Compound, Space group, Method, Result
Bi₂SnTe₂, R3̄m, r²SCAN, width of the spectral range with hyperbolic behavior 0.00 eV; C*ab 14; L* 73; colour coordinate a* -4; colour coordinate b* -13; lowest plasma energy ħω_p over all polarisations 3.94 eV
CsGaSe₂-mC16, C2/c, r2SCAN+rVV10, ω_max(Γ) without LO-TO splitting 290 cm^-1; Raman shift of the strongest line from 120 to 400 cm⁻¹ 206 cm^-1; absolute Raman efficiency of the dominant line in the 120–400 cm⁻¹ window 696.7 10⁻⁹ per cm and steradian; combined scattering efficiency of all Raman peaks from 120 to 400 cm⁻¹ (longitudinal optical phonons omitted) 990.3 10⁻⁹ per cm and steradian; integrated intensity of the strongest Raman peak between 120 and 400 cm⁻¹ relative to the whole spectrum 43 %
I-Cu₂S₄W, -, r2SCAN+rVV10, theoretical minimum direct energy gap 1.94 eV
Bi₂IrRhZr₂, I4̄2d, r2SCAN+rVV10, net magnetization 0.00 μB per atom